The band of the O-C stretch of CH bonded to two C and O (mixed with the Si-O stretch of OH bonded to Si; the lower in wavenumber of 2 such; one mode per cell) at the reacting site after the step O-SiMe3* + [AlMe2(OiPr)]2 → O-Al2Me3(OiPr)2* + SiMe4 (earlier: SiMe3(NMe2) binds at O-H and loses NMe2 as HNMe2) on SiO2(101) (α-cristobalite, 4.9 single silanols/nm²) (1.6 nm² cell) was studied in r2SCAN+rVV10 (remark: not checked against measurements; the product may have lower forms), where its per-cell infrared absorption intensity for light polarized normal to the surface equals 3.8 km/mol.

A B dopant on a Ge site adjacent to a P dopant on a Ge site in zinc-blende Si0.5Ge0.5 (F-43m, no. 216) (an ordered alloy, charge 0, Cs symmetry, local vibrational mode: the 4th highest of 10, mostly of atoms other than the defect's B and P) was studied in r²SCAN, where its harmonic frequency equals 421 cm⁻¹.

Within r²SCAN, a C dopant on a Si site adjacent to a Ti dopant on a Si site in beta-silicon nitride (net spin 0 μB at charge 0 and 1 μB at charge -1, in a metastable form at charge -1) (remark: such barriers missed their lab check, and real ones can be far lower) is found to have a ΔEb for electron capture, q = 0 (classical, from potential energy curves along the configuration coordinate) of 0.59 eV, an electron capture barrier from Marcus theory (initial charge state 0) of 0.48 eV, a classical hole-capture energy barrier from the crossing of the configuration-coordinate curves, initial charge -1 of 2.25 eV and a hole capture barrier from Marcus theory (initial charge state -1) of 2.08 eV.

the prereaction complex for gas-phase formation of Ti(CH3O)4 and HBr from Ti(CH3O)3Br and CH3OH by protonolysis (singlet) was studied in r2SCAN-D4//ωB97X-D3(BJ) (remark: not checked against measurements), where its ΔH(298 K) relative to separated reactants equals -44.9 kJ/mol.